Compound & Symmetry & Functional & HSE06 direct–fundamental gap difference including SOC [eV] & HSE06 band gap reduction due to spin-orbit coupling [eV] \\
\hline
sodium copper telluride NaCuTe & #129 & HSE06 with spin-orbit coupling & 0.00 & 0.23 \\
zinc indium tin nitride ZnIn₂SnN₄ & #121 & HSE06 with spin-orbit coupling & 0.00 & 0.00 \\